Calculations on a surface Co atom (bonded to 9 Co, and to C of the adsorbate; 0.1 Å above the adsorbate-free surface's top heavy atom) beside intact adsorbed Pt(MeCp)Me3 on bare Co(0001) (coverage 1.19 per nm²) with RPBE ΔSCF on r2SCAN+rVV10 geometries (remark: its lab check passed, but had no case like this; at best metastable, as a reacted form is lower; about the mean of a spin-split line) yield a Co 2p3/2 core-level shift with respect to the substrate line of -0.13 eV.